First-principles data

DFT (PBEsol) run on AuNb7 (P4/mmm) finished: volume = 17.4 Å³/atom
DFT (r2SCAN) run on Pb2RbCsI6 (Pmn21) finished: volume = 45.4 Å³/atom